First-principles data

* InGaZnO$_{4}$ with an amorphous structure, O atom (bonded to 3 In and 1 Zn; 2.98 Å from the defect) at an O vacancy holding two H (charge +2; as one H on metal and a hydroxyl; the missing O was bonded to 1 In, 1 Ga and 1 Zn; nearest metals Ga at 1.8 Å, In at 2.4 Å, Zn at 2.5 Å, Zn at 3.0 Å and Ga at 3.6 Å): DFT (r2SCAN) (remark: such values missed their lab check; a learned potential made the glass) ¹⁷O quadrupole coupling C_Q (eQV_zz/h) -3.43 MHz, asymmetry parameter of the nuclear quadrupole interaction 0.66